Zr_V in L12 VIr3 (doped with 25% zirconium) was studied in HSEsol, where its DOS within ~0.4 eV of EF equals 0.335 states/eV per atom.